First-principles data

Q: What does r2SCAN ΔSCF on r2SCAN+rVV10 geometries give for a surface Ru atom (bonded to 9 Ru, and to Cl of the adsorbate; 1.2 Å below the adsorbate-free surface's top heavy atom) beside intact adsorbed AlMe2Cl on Ru(0001)-p(2×2)-O (θ = 1/4, hcp sites) (θ = 0.99 nm⁻²) (remark: its lab check passed, but had no case like this)?
A: The Ru 3d5/2 core-electron binding energy (CEBE) from E_F on a scale anchored to one measured line is 279.67 eV, the Ru 3d5/2 relative binding energy (substrate line set to zero) is -0.32 eV, the Ru 3d5/2 XPS shift due to initial-state effects, measured from the substrate's own peak is -0.29 eV and the final-state term of ΔE_B(Ru 3d5/2) relative to the substrate peak is -0.03 eV.